Relaxed structures from a DFT study of Ni on In's site at the P core of the 90° Shockley partial in InP (F-43m)

They can include metastable forms and reference structures, such as a clean host or a free molecule. Learned potentials proposed many of the starting structures, and made any amorphous part.

The defect in the dipole's cell (In287NiP288, charge +1, net moment 2 μB), relaxed in r2SCAN:
576
Lattice="20.4103 -20.5032 0.021 22.9027 20.5032 -0.0398 0 0 16.707" pbc="T T T"
P 11.417 -10.693 0.021
In 21.089 -9.821 0.004
P 21.143 -7.261 0.006
P 28.306 -7.25 0.004
In 8.952 -6.404 0.013
In 23.554 -6.392 0.006
In 30.703 -6.398 0.03
P 37.681 -3.91 0.009
P 8.859 -3.838 0.01
P 23.708 -3.833 0.004
P 30.777 -3.842 0.017
In 18.931 -2.988 0.002
In 26.121 -2.947 0.006
P 3.57 -0.446 0.022
P 19.329 -0.448 0.003
In 8.174 0.439 0.037
P 36.867 2.935 0
P 22.062 2.987 -0.006
P 15.006 3.109 -0.009
In 17.387 3.911 0
In 24.487 3.859 -0.009
P 31.889 6.307 0.046
P 24.596 6.416 -0.005
P 17.44 6.451 0.008
In 34.3 7.218 0
In 19.836 7.288 -0.003
In 27.022 7.252 0
P 12.649 9.813 -0.01
P 19.84 9.838 0.005
P 27.051 9.816 -0.008
In 15.044 10.651 0.036
In 22.237 10.693 -0.01
In 29.475 10.655 0.006
P 29.441 13.226 -0.019
P 22.182 13.252 -0.017
In 17.385 14.047 0.001
In 24.586 14.097 -0.025
In 19.629 17.498 -0.03
P 15.001 13.194 0.093
In 14.557 0.6 0.202
In 31.897 3.706 0.165
In 33.157 -2.984 0.307
P 33.786 -0.496 1.008
In 12.049 0.635 1.428
P 35.922 -0.594 1.747
P 12.748 -3.722 1.944
In 12.67 -6.316 2.036
P 30.34 -0.434 2.047
In 25.397 0.44 1.995
In 40.849 0.446 2.032
P 11.437 3.065 2.006
In 6.752 3.904 2.03
In 13.8 3.974 2.046
In 9.063 7.31 2.036
In 23.223 17.509 2.044
P 22.859 20.059 2.028
P 17.628 -17.508 2.084
In 20.033 -16.648 2.087
P 19.916 -14.094 2.089
P 27.09 -14.059 2.074
In 15.005 -13.3 2.095
In 22.317 -13.233 2.087
P 15.03 -10.71 2.091
P 22.293 -10.678 2.088
P 29.449 -10.661 2.082
In 31.86 -9.874 2.092
In 10.215 -9.797 2.113
In 17.455 -9.838 2.094
In 24.691 -9.805 2.089
P 17.516 -7.266 2.1
P 24.739 -7.251 2.089
P 31.842 -7.343 2.095
P 10.234 -7.202 2.098
In 19.944 -6.408 2.095
In 27.14 -6.384 2.089
P 5.219 -3.837 2.098
P 20.099 -3.846 2.1
P 27.275 -3.828 2.082
In 36.474 -3.103 2.098
In 7.641 -2.965 2.13
In 22.53 -2.968 2.084
In 15.281 -2.946 2.066
In 29.671 -2.93 2.106
P 15.856 -0.445 2.147
P 22.941 -0.427 2.061
In 4.757 0.433 2.111
In 18.25 0.429 2.127
P 4.399 2.978 2.068
P 18.497 2.983 2.091
P 25.706 2.99 2.063
In 35.436 3.634 2.072
In 28.171 3.809 2.069
In 20.898 3.854 2.088
P 35.492 6.26 2.065
P 21 6.41 2.088
P 28.243 6.381 2.08
P 13.845 6.498 2.085
In 30.688 7.2 2.132
In 16.254 7.285 2.097
In 23.405 7.275 2.085
P 16.245 9.825 2.119
P 23.433 9.836 2.082
P 30.708 9.791 2.093
In 18.638 10.674 2.094
In 25.846 10.684 2.079
P 18.584 13.224 2.094
P 25.808 13.249 2.068
In 20.97 14.09 2.075
In 28.225 14.099 2.071
P 20.838 16.646 2.056
In 34.217 -6.501 2.221
P 7.222 -0.413 2.219
P 33.005 2.594 2.228
P 34.136 -3.971 2.405
Ni 32.467 0.304 2.694
P 12.183 -0.403 3.85
P 39.562 -0.432 4.049
In 28.908 0.414 3.981
In 37.059 0.424 3.972
In 11.605 -2.912 4.093
P 26.488 -0.433 4.116
In 1.132 0.433 4.145
P 14.908 2.985 4.124
P 36.835 2.967 4.129
P 7.918 3.126 4.146
In 39.271 3.829 4.12
In 10.306 3.978 4.098
P 10.264 6.505 4.124
P 24.438 16.643 4.137
In 19.627 17.533 4.128
P 21.233 -17.52 4.175
In 23.622 -16.649 4.176
P 16.273 -14.112 4.176
P 23.509 -14.1 4.176
In 18.69 -13.251 4.175
In 25.897 -13.234 4.173
P 11.42 -10.711 4.19
P 18.678 -10.69 4.176
P 25.859 -10.688 4.176
In 13.828 -9.792 4.169
In 21.09 -9.83 4.176
In 28.252 -9.844 4.172
P 21.145 -7.271 4.176
P 28.257 -7.308 4.178
P 13.861 -7.199 4.152
In 30.668 -6.554 4.188
In 16.313 -6.379 4.184
In 23.552 -6.397 4.173
In 9.025 -6.289 4.188
P 30.656 -4.04 4.162
P 37.69 -3.886 4.188
P 16.431 -3.811 4.195
P 23.698 -3.843 4.168
P 9.053 -3.672 4.186
In 3.938 -3.009 4.177
In 18.904 -2.972 4.183
In 26.108 -2.971 4.156
P 3.547 -0.46 4.16
P 19.346 -0.436 4.242
In 14.643 0.426 4.205
In 21.789 0.435 4.18
P 29.35 2.941 4.182
P 22.081 2.986 4.169
In 17.312 3.84 4.17
In 24.506 3.851 4.154
P 31.89 6.264 4.219
P 17.403 6.397 4.185
P 24.612 6.415 4.165
In 34.298 7.195 4.151
In 12.664 7.317 4.173
In 19.804 7.254 4.176
In 27.037 7.264 4.163
P 12.643 9.848 4.177
P 19.825 9.809 4.178
P 27.076 9.837 4.162
In 15.052 10.643 4.213
In 22.222 10.676 4.171
In 29.503 10.699 4.17
P 22.172 13.234 4.162
P 29.504 13.288 4.154
In 17.387 14.064 4.183
In 24.574 14.084 4.154
In 8.263 0.619 4.318
In 31.876 3.64 4.264
P 15.019 13.178 4.261
In 32.918 -3.013 4.468
P 32.222 -0.513 4.964
In 10.965 0.632 5.799
P 30.195 -0.621 5.935
P 36.133 -0.5 6.135
In 40.809 0.433 6.14
In 29.599 -3.105 6.234
In 25.381 0.453 6.23
P 4.396 2.987 6.244
P 11.429 3.09 6.193
In 28.133 3.841 6.238
In 13.848 3.887 6.235
P 13.834 6.433 6.246
P 35.555 6.386 6.247
In 9.067 7.306 6.222
In 25.845 10.672 6.25
P 25.803 13.237 6.24
In 20.967 14.096 6.246
In 28.219 14.083 6.236
P 20.829 16.655 6.219
In 23.216 17.518 6.221
P 22.851 20.069 6.184
P 17.599 -17.517 6.253
In 20.013 -16.661 6.26
P 19.903 -14.104 6.267
P 27.09 -14.057 6.27
In 15.063 -13.235 6.265
In 22.307 -13.246 6.267
P 15.052 -10.663 6.256
P 22.279 -10.69 6.268
P 29.452 -10.66 6.262
In 31.856 -9.85 6.29
In 10.216 -9.802 6.274
In 17.477 -9.821 6.263
In 24.677 -9.822 6.263
P 17.532 -7.258 6.259
P 24.712 -7.272 6.266
P 31.844 -7.317 6.3
P 10.232 -7.207 6.274
In 19.957 -6.405 6.263
In 27.113 -6.431 6.267
In 12.668 -6.323 6.259
P 5.208 -3.857 6.256
P 27.201 -3.883 6.261
P 20.109 -3.848 6.26
P 12.736 -3.726 6.26
In 7.627 -2.978 6.254
In 22.539 -2.974 6.258
In 36.501 -3.042 6.271
In 15.247 -2.923 6.3
P 7.061 -0.455 6.295
P 22.955 -0.436 6.264
In 4.657 0.438 6.253
In 18.1 0.435 6.308
P 18.476 2.978 6.26
P 25.686 3 6.255
In 20.89 3.841 6.252
In 35.63 3.819 6.268
In 6.757 3.906 6.264
P 20.997 6.401 6.261
P 28.233 6.403 6.259
In 30.679 7.211 6.277
In 16.236 7.265 6.275
In 23.405 7.263 6.252
P 16.238 9.81 6.298
P 23.432 9.825 6.256
P 30.705 9.799 6.258
In 18.634 10.66 6.265
P 18.587 13.209 6.261
In 34.228 -6.485 6.36
P 15.618 -0.376 6.409
P 33.218 2.914 6.42
P 34.171 -3.945 6.462
In 33.813 0.418 6.754
P 10.536 -0.471 8.067
In 29.148 0.427 8.169
In 37.353 0.406 8.169
P 21.227 -17.523 8.348
In 25.895 -13.199 8.349
In 28.276 -9.803 8.349
P 13.892 -7.232 8.329
P 37.689 -3.924 8.349
P 16.481 -3.842 8.347
In 11.282 -2.954 8.262
In 26.11 -2.953 8.341
P 39.747 -0.452 8.278
P 26.646 -0.428 8.261
In 1.122 0.426 8.333
In 21.757 0.438 8.331
P 36.881 2.937 8.343
P 7.941 2.997 8.325
P 22.063 2.987 8.347
P 29.391 2.971 8.309
P 15.006 3.109 8.345
In 39.29 3.85 8.32
In 10.285 3.948 8.296
In 24.488 3.857 8.34
P 24.598 6.414 8.347
P 10.255 6.478 8.306
In 34.308 7.23 8.339
In 12.662 7.28 8.333
In 27.023 7.253 8.349
P 12.648 9.813 8.342
P 27.052 9.817 8.344
In 22.237 10.693 8.344
In 29.478 10.651 8.348
P 29.442 13.222 8.331
P 22.18 13.252 8.336
In 17.389 14.035 8.349
In 24.585 14.097 8.329
P 24.455 16.658 8.309
In 19.634 17.496 8.319
In 23.617 -16.654 8.353
P 16.28 -14.094 8.358
P 23.515 -14.099 8.353
In 18.697 -13.24 8.358
P 11.419 -10.684 8.371
P 18.676 -10.678 8.357
P 25.877 -10.653 8.352
In 13.841 -9.81 8.351
In 21.089 -9.821 8.356
P 21.14 -7.262 8.358
P 28.303 -7.255 8.357
In 8.952 -6.405 8.364
In 16.335 -6.402 8.351
In 23.55 -6.394 8.355
In 30.703 -6.415 8.379
P 30.78 -3.856 8.366
P 8.86 -3.839 8.364
P 23.699 -3.835 8.352
In 3.962 -2.998 8.351
In 18.933 -2.987 8.353
P 3.57 -0.447 8.375
P 19.332 -0.447 8.354
In 8.174 0.439 8.393
In 17.387 3.912 8.354
P 31.886 6.342 8.385
P 17.439 6.453 8.362
In 19.836 7.288 8.351
P 19.839 9.838 8.357
In 15.042 10.655 8.385
P 14.998 13.2 8.434
In 31.873 3.76 8.45
In 33.185 -3.076 8.639
In 14.558 0.6 8.559
P 33.926 -0.608 9.235
In 12.049 0.635 9.787
P 35.995 -0.626 10.091
P 12.751 -3.72 10.297
In 25.39 0.444 10.344
P 17.63 -17.508 10.438
In 20.036 -16.65 10.441
P 19.915 -14.096 10.442
P 27.088 -14.06 10.427
In 15.027 -13.275 10.449
In 22.316 -13.237 10.44
P 15.037 -10.691 10.445
P 22.287 -10.683 10.441
P 29.448 -10.663 10.435
In 31.859 -9.879 10.446
In 17.463 -9.829 10.447
In 24.685 -9.815 10.442
P 24.722 -7.263 10.442
In 19.946 -6.406 10.447
In 27.121 -6.41 10.441
In 12.673 -6.313 10.389
P 27.228 -3.856 10.432
In 22.528 -2.968 10.436
In 15.285 -2.944 10.419
P 30.045 -0.491 10.359
P 22.939 -0.427 10.414
In 40.852 0.446 10.387
P 4.396 2.977 10.422
P 18.499 2.983 10.444
P 25.706 2.991 10.417
P 11.437 3.067 10.36
In 35.54 3.708 10.43
In 28.169 3.813 10.424
In 6.75 3.903 10.383
In 20.901 3.853 10.442
In 13.801 3.975 10.4
P 35.509 6.309 10.42
P 21.001 6.41 10.442
P 28.242 6.383 10.433
P 13.845 6.499 10.439
In 9.062 7.307 10.39
In 23.407 7.274 10.439
P 23.434 9.835 10.435
P 30.707 9.804 10.444
In 18.637 10.673 10.448
In 25.847 10.683 10.433
P 18.582 13.223 10.448
P 25.808 13.249 10.422
In 20.969 14.089 10.428
In 28.226 14.095 10.423
P 20.837 16.646 10.41
In 23.223 17.508 10.398
P 22.861 20.058 10.383
In 10.217 -9.791 10.464
P 17.518 -7.259 10.453
P 31.843 -7.347 10.45
P 10.235 -7.197 10.451
P 5.218 -3.839 10.451
P 20.099 -3.844 10.453
In 36.508 -3.135 10.453
In 7.64 -2.966 10.484
In 29.627 -3.029 10.451
P 15.863 -0.443 10.502
In 4.755 0.432 10.466
In 18.258 0.429 10.48
In 30.679 7.218 10.478
In 16.253 7.288 10.45
P 16.242 9.83 10.471
In 34.225 -6.524 10.579
P 7.22 -0.414 10.573
P 33.032 2.879 10.599
P 34.161 -3.992 10.765
In 32.356 0.407 11.002
P 12.191 -0.403 12.206
In 11.607 -2.911 12.447
P 39.563 -0.435 12.405
In 28.835 0.426 12.402
In 37.066 0.422 12.353
P 21.231 -17.521 12.531
In 23.62 -16.65 12.53
P 16.276 -14.109 12.531
P 23.507 -14.101 12.531
In 18.694 -13.25 12.53
In 25.895 -13.237 12.527
P 11.422 -10.694 12.546
P 18.678 -10.689 12.53
P 25.856 -10.692 12.53
In 28.249 -9.851 12.527
In 13.833 -9.782 12.525
In 21.09 -9.83 12.53
P 21.141 -7.272 12.531
P 28.249 -7.316 12.532
P 13.864 -7.191 12.506
In 30.662 -6.574 12.545
In 16.316 -6.375 12.539
In 23.547 -6.4 12.529
In 9.026 -6.288 12.542
P 30.642 -4.056 12.525
P 16.435 -3.808 12.549
P 23.687 -3.845 12.525
P 9.054 -3.672 12.54
In 3.937 -3.011 12.531
In 18.908 -2.97 12.539
In 26.095 -2.98 12.52
P 3.545 -0.461 12.515
P 26.443 -0.435 12.489
In 1.129 0.432 12.502
In 21.799 0.434 12.541
P 29.357 2.946 12.538
P 14.91 2.987 12.477
P 22.085 2.986 12.524
P 36.85 2.967 12.5
P 7.916 3.126 12.499
In 17.314 3.842 12.522
In 24.509 3.849 12.514
In 39.286 3.832 12.48
In 10.304 3.977 12.453
P 17.403 6.399 12.537
P 24.615 6.413 12.52
P 10.263 6.504 12.478
In 34.309 7.218 12.517
In 12.663 7.316 12.527
In 19.805 7.255 12.529
In 27.039 7.263 12.522
P 12.642 9.848 12.533
P 19.824 9.811 12.533
P 27.077 9.836 12.517
In 22.222 10.676 12.524
In 29.502 10.699 12.529
P 22.171 13.234 12.516
P 29.505 13.288 12.508
In 17.39 14.055 12.543
In 24.573 14.084 12.508
P 24.437 16.643 12.492
In 19.632 17.529 12.486
P 37.698 -3.895 12.559
P 19.354 -0.435 12.598
In 14.65 0.427 12.559
P 31.879 6.34 12.592
In 15.052 10.639 12.571
P 15.019 13.174 12.628
In 8.262 0.618 12.672
In 31.856 3.758 12.691
In 32.929 -3.108 12.851
P 32.259 -0.625 13.485
In 10.959 0.633 14.145
P 30.184 -0.619 14.313
P 36.099 -0.5 14.498
In 40.8 0.431 14.504
P 11.429 3.09 14.546
P 22.845 20.069 14.541
P 17.6 -17.518 14.616
In 20.014 -16.662 14.618
P 19.902 -14.105 14.622
P 27.09 -14.057 14.625
In 15.064 -13.233 14.62
In 22.306 -13.247 14.622
P 15.052 -10.662 14.61
P 22.278 -10.69 14.622
P 29.452 -10.66 14.617
In 10.216 -9.799 14.635
In 17.478 -9.82 14.618
In 24.676 -9.824 14.618
In 31.856 -9.85 14.647
P 17.532 -7.258 14.614
P 24.71 -7.273 14.621
P 10.232 -7.204 14.63
In 19.958 -6.405 14.62
In 27.11 -6.434 14.624
In 12.669 -6.322 14.616
P 5.208 -3.857 14.61
P 27.191 -3.885 14.621
P 20.111 -3.848 14.617
P 12.738 -3.725 14.614
In 29.587 -3.11 14.6
In 7.626 -2.978 14.607
In 22.54 -2.974 14.621
In 36.496 -3.039 14.632
P 7.058 -0.456 14.648
P 22.96 -0.436 14.632
In 4.656 0.438 14.607
In 25.387 0.453 14.628
P 4.395 2.987 14.598
P 18.477 2.979 14.613
P 25.69 3 14.614
In 20.891 3.842 14.606
In 28.139 3.834 14.613
In 35.628 3.825 14.633
In 6.756 3.906 14.618
In 13.849 3.887 14.588
P 13.835 6.433 14.6
P 20.997 6.402 14.614
P 28.233 6.399 14.619
P 35.555 6.391 14.607
In 9.067 7.306 14.577
In 16.236 7.264 14.628
In 23.405 7.264 14.606
P 23.432 9.825 14.609
P 30.703 9.81 14.625
In 18.635 10.66 14.622
In 25.846 10.672 14.605
P 18.587 13.211 14.624
P 25.803 13.236 14.594
In 20.967 14.096 14.602
In 28.219 14.083 14.591
P 20.829 16.655 14.58
In 23.216 17.518 14.577
P 31.843 -7.316 14.66
In 34.23 -6.491 14.733
In 15.248 -2.923 14.655
In 18.104 0.436 14.661
In 30.672 7.227 14.673
P 16.239 9.808 14.655
P 15.623 -0.377 14.763
P 33.213 2.929 14.783
P 34.174 -3.952 14.868
In 33.815 0.452 15.238
P 10.535 -0.472 16.415
In 37.323 0.403 16.537
In 11.281 -2.954 16.615
P 39.724 -0.452 16.638
P 26.691 -0.429 16.64
In 29.229 0.403 16.634
In 10.285 3.947 16.65
P 21.229 -17.523 16.704
In 23.618 -16.653 16.708
P 16.277 -14.098 16.713
P 23.516 -14.097 16.708
In 18.693 -13.242 16.713
In 25.896 -13.196 16.704
P 18.676 -10.68 16.712
P 25.878 -10.651 16.706
In 13.838 -9.816 16.707
In 28.278 -9.798 16.704
P 13.891 -7.236 16.684
In 16.333 -6.404 16.706
P 16.48 -3.845 16.702
In 3.963 -2.997 16.704
In 1.122 0.427 16.687
In 21.752 0.439 16.692
P 7.941 2.997 16.679
P 29.401 2.96 16.671
In 39.276 3.845 16.678
P 10.256 6.477 16.66
In 12.663 7.28 16.687
P 24.456 16.658 16.663
